Simulation summary

- NiSi2 (Fm-3m), Zn dissolved, rich limits set by the pure elements or spontaneous vacancies, ignoring other compounds: optB86b-vdW on r2SCAN geometries (remark: the same calculation in r2SCAN missed its lab check; this route is in doubt) equilibrium activation energy of diffusion by Si vacancies, from its most stable site (Ni-rich) 1.46 eV, equilibrium activation energy of diffusion by Si vacancies, from its most stable site (Si-rich) 1.95 eV